[HSE06 on r2SCAN geometries] In-Ga-Zn oxide (amorphous, 1:1:2 metal atomic ratio), O atom (bonded to 1 In and 2 Ga; 2.95 Å from the defect) at an O vacancy with one H 3.4 Å away (charge -1; as H on metal; the missing O was bonded to 1 Ga and 3 Zn; the metals nearest to the vacant site are Zn at 1.5 Å, Ga at 1.6 Å, Zn at 2.8 Å, Zn at 3.3 Å and Zn at 3.4 Å) (remark: such values missed their lab check; a learned potential made the glass; metals trap two of the electrons, and in HSE06 such forms are almost never as stable as charge +1): oxygen-17 quadrupolar coupling C_Q = 6.07 MHz
[r2SCAN] Ga2O3 in the amorphous phase, O atom (bonded to 3 Ga; 3.15 Å from the defect) at an O vacancy holding one H (charge +1; as H on metal; the missing O was bonded to 3 Ga; nearest metals Ga at 1.9 Å, Ga at 2.2 Å, Ga at 2.6 Å, Ga at 2.7 Å and Ga at 2.9 Å) (remark: such values missed their lab check; a learned potential made the glass): oxygen-17 quadrupolar coupling C_Q = 5.16 MHz, quadrupole asymmetry parameter η = 0.57
[LAK on r2SCAN geometries] amorphous GaZnO_x (Ga/Zn = 5/1), O atom (bonded to 3 Ga; 2.33 Å from the defect) at an O vacancy with one H 2.8 Å away (charge -1; as H on metal; the missing O was bonded to 3 Ga; the metals nearest to the vacant site are Ga at 1.5 Å, Ga at 1.6 Å, Ga at 2.3 Å, Ga at 2.9 Å and Ga at 3.1 Å) (remark: such values missed their lab check; a learned potential made the glass; metals trap two of the electrons): oxygen-17 quadrupolar coupling C_Q = 5.76 MHz
[LAK on r2SCAN geometries] In-Ga-Zn oxide (amorphous, 3:1:2 metal atomic ratio), O atom (bonded to 2 In and 2 Zn; 3.67 Å from the defect) at interstitial H (charge -1; as a hydroxyl; nearest metals Zn at 2.6 Å, In at 2.8 Å, Ga at 2.8 Å, In at 2.8 Å and Zn at 2.9 Å) (remark: such values missed their lab check; a learned potential made the glass; it may ionize in a larger cell; metals trap two of the electrons, and in HSE06 such forms are almost never as stable as charge +1): oxygen-17 quadrupolar coupling C_Q = -1.36 MHz